strontium selenate [Cmcm]
functional: DFT-r2SCAN
minimum Se–O interatomic distance: 1.64 Å
minimum Sr–O interatomic distance: 2.50 Å

Zr3Al2N [P4132]
functional: DFT-r2SCAN
minimum Zr–N interatomic distance: 2.30 Å
closest Al–Al contact distance: 2.72 Å

Mn5VO12 [C2/m]
functional: r²SCAN+U+rVV10
minimum Mn–O interatomic distance: 1.88 Å
minimum V–O interatomic distance: 1.88 Å

Pt3Cu [R-3m]
functional: DFT-r2SCAN
minimum Pt–Cu interatomic distance: 2.62 Å
closest Pt–Pt contact distance: 2.74 Å